DFT results

| formula | case | method | harmonic mean of the directional hole effective masses [mₑ] | mixing energy relative to isostructural BiSbSeTe₂ and BiSbSTe₂ sheets [meV per atom] |
|---|---|---|---|---|
| Bi₂SSb₂SeTe₄ | freestanding sheet | r²SCAN | 0.476 | 1.995 |